Simulation summary

(001)-oriented PdPS surface (space group P213, cubic), 5.8 Å slab by DFT-HSE06 → theoretical E_gap 0.00 eV; vs experimental value: bulk PdPS (Pbcn): optical gap = 1.38 eV (single crystal, 298 K, optical transmission)
Pt2Cu4Al (space group Cm, monoclinic) by DFT-r2SCAN → DOS near EF (about ±0.4 eV) 0.372 states/eV per atom
(100)-oriented LaSeCl surface (space group Pnma, orthorhombic), 7.5 Å slab by r²SCAN+SOC (remark: doubtful: it includes the strain energy of another functional's geometry) → surface energy 0.70 J/m^2
(001)-oriented λ-MnO2 surface, 4.0 Å slab by DFT-HSE06 (remark: not the ground state) → maximum atom-resolved spin moment 2.680 μ_B